First-principles data

| formula | space group | case | functional | surface energy [J/m²] |
|---|---|---|---|---|
| C₄Cr₅N | Amm2, no. 38 | (131)-oriented surface, spin polarization neglected | GGA-PBEsol | 4.24 |
| nickel orthosilicate | Fd-3m, no. 227 | (111)-oriented surface | r2SCAN+U | 2.01 |